DFT results

rev-vdW-DF2 predicts that one K atom on free-standing pristine monolayer 1H-TaS2 (at the transition state for passing through) has an out-of-plane distance from the centre plane of the sheet of 0.45 Å, a Bader charge on the K atom of 0.67 e, a Hirshfeld magnetic moment of K of 0.00 μ_B, a total magnetisation of 0 μ_B, a nearest-neighbour K–S distance of 2.65 Å and a nearest-neighbour K–Ta distance of 3.10 Å. DD-PBE0 on HSE06 geometries predicts that copper on the zirconium site in baddeleyite (O2Zr) (charge state -2, total spin 1/2, approximate point group C1) has a total copper spin population of 0.72 electrons, a total oxygen spin population of 0.26 electrons and a total zirconium spin population of 0.01 electrons. r2SCAN+rVV10 gives a stack of α-In2Se3 (fourfold side down), α-In2Se3 (fourfold side down) and α-In2Se3 (fourfold side up) (bottom to top) in AbBcA CaAbC BaCcB stacking (stacking written from the bottom layer up, anion sites capitalized) (remark: not checked against measurements; rough, as the gap is nearly or fully closed) an average electrostatic potential at the atoms of layer 2 relative to those of layer 1 (layers numbered from the bottom) of -1130.2 mV, an electron transfer into layer 2 from the underlying layer 1 of -5.33 ×10¹² cm⁻², an average electrostatic potential at the atoms of layer 3 relative to those of layer 2 (layers numbered from the bottom) of 34.4 mV and an electron transfer into layer 3 from the underlying layer 2 of -0.62 ×10¹² cm⁻². r²SCAN gives a Zn atom (bonded to 4 O; 3.66 Å from the defect) at interstitial H (charge +1; as a hydroxyl; nearest metals Ga at 2.4 Å, Ga at 2.7 Å, In at 2.7 Å, Zn at 2.8 Å and Ga at 2.9 Å) in amorphous In-Ga-Zn-O (In:Ga:Zn = 2:3:1) (remark: not checked against measurements; a learned potential made the glass; without the cell's charged background, about 0.2 eV higher per unit of positive charge; with the core hole its sign may differ) an initial-state contribution to the Zn 1s binding energy shift from the average over Zn atoms in the defect-free film of 0.27 eV and a Zn 1s binding energy shift in the initial-state approximation, relative to the same atom without the defect of 0.00 eV. LAK ΔSCF on r2SCAN geometries predicts that a Ga atom (neighbours O at 1.94, 1.94, 1.97 and 2.11 Å; H at 1.55 Å; nearest metal Ga at 2.88 Å; 1.55 Å from the defect) at interstitial H (charge -1; as H on metal; nearest metals Ga at 1.6 Å, Ga at 2.4 Å, Ga at 2.9 Å, Ga at 3.0 Å and Zn at 3.1 Å) in non-crystalline Ga-Zn oxide of metal composition Ga:Zn = 5:1 (remark: not checked against measurements; a learned potential made the glass; usually not the lowest form at this charge; without the cell's charged background, about 0.2 eV higher per unit of positive charge) has a Ga 2p core-level shift (CLS) from the mean Ga binding energy in the pristine film of -0.23 eV. harmonic transition-state theory on r2SCAN+rVV10//rev-vdW-DF2 gives the reaction Mo((CH3)3CN)2(N(CH3)2)(NH3)* → Mo((CH3)3CN)2(N(CH3)2)* + NH3* on Mo/N-terminated β-Mo2N(001) (remark: the same calculation in rev-vdW-DF2 missed its lab check on barriers; the program warned about an electronic state; the barrier may be too low, as DFT didn't follow the whole path) a base-10 logarithm of the forward reaction rate constant in s⁻¹ at 200 °C of 11.5, a base-10 logarithm of the forward reaction rate constant in s⁻¹ at 300 °C of 11.7, a base-10 logarithm of the forward reaction rate constant in s⁻¹ at 400 °C of 11.8 and a common logarithm of the rate constant of the back reaction in s⁻¹ per site, at 300 °C and unit coverages of 5.2. r2SCAN ΔSCF predicts that an O atom (neighbours Ga at 1.89 Å (which has 4 O), In at 2.09 Å (6 O), Zn at 2.18 Å (3 O), In at 2.18 Å (6 O); 2.99 Å from the defect) at interstitial H (charge -1; as H on metal; nearest metals Zn at 1.5 Å, Ga at 2.5 Å, Ga at 2.7 Å, In at 2.9 Å and Ga at 3.0 Å) in a-InGaZnO4 (cooling rate 3 K/ps) (remark: not checked against measurements; a learned potential made the glass; usually not the lowest form at this charge; includes a lasting rearrangement of the glass; without the cell's charged background, about 0.2 eV higher per unit of positive charge) has an O 1s core-level shift (CLS) from the mean O binding energy in the pristine film of 0.44 eV. r2SCAN on HSE06 geometries predicts that a pair made of the fluorine interstitial and nitrogen on the oxygen site in alpha-quartz O2Si (P3_221, No. 154) (charge -1, spin 1/2, about C1 symmetry, nucleus: O with 2 Si at 1.61 to 1.62 Å, 2.8 Å from the atom with the most spin) (remark: in a test radical the isotropic part was over 25% off the all-electron value) has a ¹⁷O A_iso of -4.10 MHz and a ¹⁷O dipolar hyperfine coupling T (A∥ = a_iso + 2T) of -3.59 MHz. As measured, Si (Fd-3m) has a defect level above the valence band of 0.49 eV (for Cu, acceptor, 0/- level). HISS gives Cu on Si's site in diamond cubic Si (Fd-3m) (net spin 1 μB at charge 0 and 0 μB at charge -1) (remark: the spin is unsure; this method missed its lab check) an acceptor ionization energy (0/-1) of 0.69 eV and a (0/-1) charge transition level below the CBM of 0.74 eV. GGA-PBEsol gives a single Cu adatom on Cu(100) under 3% biaxial compressive strain (remark: the same calculation in r2SCAN+rVV10 missed its lab check on metal adatoms) a ΔE_ads from the free atom (negative = exothermic) of -3.337 eV. RPBE gives C at the grain boundary of a Σ7 (321)[-111] symmetric tilt bicrystal of bcc Mo (solute coverage 1.08 atoms/nm²) (remark: the same calculation in r2SCAN missed its lab check) a segregation energy at the most favorable segregation site, referenced to the lowest-energy bulk Mo site (negative means segregation is favorable) of -1.62 eV. r²SCAN predicts that a pair made of the oxygen interstitial and nitrogen on the carbon site in 4H-CSi (4H structure, charge state -1, at the carbon site coordinated by 4 silicon atoms at 1.89 Å) (remark: such values missed their lab check; the frozen core may make Si's shifts 10 to 20% too large) has an initial-state Si 2p core-level binding-energy shift relative to the perfect crystal, averaged over 2 atoms 4.2 Å from the defect center of -0.65 eV. r²SCAN gives an O atom (bonded to 2 In and 1 Ga; 3.51 Å from the defect) at an O vacancy holding one H (charge -1; as H on metal; the missing O was bonded to 2 In and 1 Ga; nearest metals In at 2.0 Å, In at 2.0 Å, In at 3.4 Å, In at 3.4 Å and In at 3.5 Å) in non-crystalline In-Ga oxide of metal composition In:Ga = 3:1 (remark: such values missed their lab check; a learned potential made the glass; metals trap two of the electrons, and in HSE06 such forms are almost never as stable as charge +1) a ¹⁷O QCC (C_Q) of 5.04 MHz and an EFG asymmetry parameter η of 0.29. HSE06 (partly with r2SCAN force constants) + T-matrix and Boltzmann transport predicts that the Ga vacancy in alpha-Ga2O3 (R-3c, No. 167) (direction-averaged, defect charge -3, carrier-phonon scattering not included) (remark: the same calculation in r2SCAN missed its lab check on dopants that give free carriers; the defect's scattering is probably a little low; the change in the bonds probably reaches beyond the atoms calculated; a lower structure may have been missed; this charge state may not be the stable one) has a lattice thermal conductivity at 300 K for a defect concentration of 1 × 10¹⁷ cm⁻³ of 14.7 W m⁻¹ K⁻¹, a κph (T = 300 K, n_def = 1 × 10¹⁸ cm⁻³) of 14.6 W m⁻¹ K⁻¹, a lattice thermal conductivity κl (300 K, 1e19 defects/cm³) of 14.2 W m⁻¹ K⁻¹, a lattice thermal conductivity (LTC) with 1 × 10^20 defects/cm^3 at T = 300 K of 11.8 W m⁻¹ K⁻¹ and a phonon heat conductivity for 1 × 10²¹ defects per cubic centimeter at 300 K of 6.35 W m⁻¹ K⁻¹. LAK + Landauer transport predicts that fcc-Cu(111)/rs-TiN(111)/fcc-Cu(111) with an N-terminated, 11-atomic-layer TiN film (stack listed bottom to top, 13:9:13 surface unit cells, maximum strain 1%, twist between close-packed rows of successive crystals 14° then 14°, leads aligned) (remark: the same calculation in r2SCAN missed its lab check on sharp joins of pure metals; an idealized interface) has a RA product of 2.96 fΩ m², an average electron reflection coefficient of 76.7 % and a ballistic Landauer conductance per unit area of 0.2591 ×10¹⁵ S/m². r²SCAN gives interstitial O next to interstitial O in beta-Si3N4 (P63/m) (charge -2, C1 symmetry) (remark: the defect has a further local mode, which wasn't calculated) a ⟨d(O–Si)⟩ (2 neighbors, defect O with the larger minimum O–Si distance) of 1.665 Å, a d_min(O–Si) at the defect of 1.607 Å, a N–N bond length at the defect of 1.447 Å and a total spin moment m_spin of 0 μ_B. r2SCAN+rVV10 gives bare Al(111) following hydrogen adsorption, 21.8 × 10¹⁴ cm⁻² H added (surface area of 0.83 nm² per cell) (remark: a rebuilt layer, which a real surface needn't reach) a Bader charge state (average net charge) of newly added H attached to 2 Al of -0.82 e and an average H–Al bond length of added H bonded to 2 Al of 1.760 Å. HSE06 + Boltzmann transport with a constant mean free path predicts that MgPdY (P-62m, No. 189) (r2SCAN-relaxed structure) (remark: the same calculation in r2SCAN missed its lab check; the mean Hall coefficient's sign depends on the scattering that is assumed; so anisotropic that a polycrystal's value can lie far from the mean) has an ordinary Hall coefficient for B ∥ a and ωcτ ≪ 1 at 295 K (RH < 0 for electrons) of -0.367 ×10⁻¹⁰ m³/C, a 295 K low-field ordinary Hall coefficient (B along c, electrons negative, holes positive) of -0.201 ×10⁻¹⁰ m³/C and an orientation-averaged normal Hall coefficient at 295 K (low field, negative for n-type conduction) of -0.312 ×10⁻¹⁰ m³/C. RPBE + a wind-force scattering model gives the hop of a single Co impurity into an adjacent W vacancy in W (Im-3m, No. 229) (jump distance 2.74 Å, fractional displacement (0.5, 0.5, 0.5)) (remark: the same calculation in r2SCAN missed its lab check; the functionals differ widely; its sign is often wrong in transition metals) an electron-wind coefficient K = Z*_wind ρ for current along the jump (negative for a push along the electron flow) of -126 micro-ohm cm. r²SCAN gives a Zn atom (neighbours O at 1.83, 1.85 and 1.99 Å; nearest metal Ga at 2.75 Å; 2.39 Å from the defect) at an O vacancy (charge +2; the missing O was bonded to 1 Ga and 2 Zn; nearest metals Zn at 2.4 Å, Zn at 2.5 Å, Ga at 3.0 Å, Zn at 3.6 Å and Zn at 3.6 Å) in amorphous In-Ga-Zn-O (In:Ga:Zn = 1:1:2) (remark: such values missed their lab check; a learned potential made the glass; the sign means little, as η is near 1) a ⁶⁷Zn C_Q of 48.3 MHz and an EFG asymmetry parameter η of 0.83. ωB97M-V without VV10//ωB97X-D3(BJ) gives gaseous LaF2 (name: lanthanum difluoride) (remark: not checked against measurements) an isotropic static electronic polarizability of 21.9 Å³. ωB97X-D3(BJ) gives gaseous FeH2(CO)2 (name: dicarbonyldihydridoiron) a zero-point energy of 0.781 eV, a minimum harmonic frequency ω_min of 84 cm⁻¹ and a maximum harmonic wavenumber ν̃_max of 2219 cm⁻¹. r2SCAN-D4//ωB97X-D3(BJ) gives the gas-phase dissociative electron attachment e⁻ + GaMePh → GaPh⁻ + CH3 (remark: not checked against measurements) a reaction threshold energy from thermochemistry at 0 K of 0.98 eV. CCSD(T)//ωB97X-D3(BJ) predicts that the gas-phase dissociation MoMeCl2 → MoMeCl + Cl (remark: not checked against measurements) has a BDE at 0 K of 4.06 eV.